Simulation summary

Q: What does r2SCAN give for tetragonal O7 Si2 Sr3 in I4/mmm, no. 139?
A: The bulk modulus is 167 GPa.

Q: What does r2SCAN give for Er6AcIr2Po2 in Imm2 (remark: 4f moments left out)?
A: The net magnetic moment is 0.00 μB/atom.

Task: estimate the r²SCAN+rVV10 result for monoclinic C2 La2 N4 O1 in Pm, no. 6.
Answer: density 4.75 g/cm³, energy above competing phases 80 meV/atom and cohesive energy 6.54 eV/atom

Task: estimate the PBE result for rhombohedral F6 K1 Mn1 W1 in R3, no. 146.
Answer: magnetisation μ0M in PBE 0.16 T

Task: estimate the r²SCAN+U result for monoclinic TiO in C2/m.
Answer: shear modulus 110 GPa and Young's modulus 275 GPa

Task: estimate the r2SCAN result for tetragonal Nb1 Sb1 Zr1 in I4/mmm, no. 139.
Answer: formation energy -0.63 eV/atom

Task: estimate the r²SCAN+D4 result for triclinic (PH2Cl)(PCl3)(POCl3)·H2O in P1, no. 1.
Answer: computed least direct gap 3.55 eV

Q: What does r2SCAN give for orthorhombic Ag1 Cl4 Ga1 in Cmcm, no. 63?
A: The formation energy is -1.13 eV/atom.

Task: estimate the HSE06 result for corundum-type V2O3 in R-3c, no. 167.
Answer: band gap by HSE06 1.67 eV
Experiment gives V2O3 (phase not stated) a band gap of 0.6 eV (approximate, insulating phase below about 150 K).

Task: estimate the HSE06 result for trigonal ordered Mg0.5Zn0.5Se0.5S0.5 in P3m1, no. 156.
Answer: computed least direct gap 3.09 eV

Q: What does rev-vdW-DF2 give for rhombohedral Cl1 O3 Rb1 in R3m, no. 160?
A: The formation energy is -0.84 eV/atom.
When it is measured, the formation enthalpy is -392.4 kJ/mol (298 K).

Q: What does G0W0 with spin-orbit coupling give for cubic Ba2 I1 K1 O6 in Fm-3m, no. 225?
A: The computed band gap is 5.74 eV.

Task: estimate the PET-MAD, harmonic (on a structure that the potential relaxed and DFT didn't) result for orthorhombic Cl4 Cs2 Hg1 in Ama2, no. 40.
Answer: lowest optical phonon at Γ (negative if imaginary) by a learned potential 20 cm⁻¹, highest phonon at Γ without the LO shift by a learned potential 241 cm⁻¹, lowest phonon among the waves that double the cell (negative if imaginary) by a learned potential 5 cm⁻¹, most imaginary phonon (negative, or 0 if there is none) by a learned potential 0 cm⁻¹, top of the phonon spectrum by a learned potential 244 cm⁻¹ and mean phonon frequency by a learned potential 96 cm⁻¹

Q: What does r2SCAN give for YHfPt2 in Pmmn?
A: The net magnetic moment is 0.00 μB/atom.

Task: estimate the PBEsol+DMFT at 600 K with a fixed double counting, paramagnetic result for monoclinic Ni2 S4 V1 in C2/m, no. 12 (double counting: fixed, kelvin: 600).
Answer: paramagnet's gap by DMFT 0.0 eV, mass enhancement by DMFT 1.5, electronic heat capacity coefficient γ by DMFT, per formula unit 20.8 mJ/(mol K²), paramagnet's largest lasting local moment along one axis by DMFT 0.6 μB and largest instantaneous local moment along one axis by DMFT 1.94 μB

Task: estimate the r²SCAN+rVV10 result for tetragonal Ca1 Cl4 Na1 Rb1 in P4122, no. 91.
Answer: formation energy -2.43 eV/atom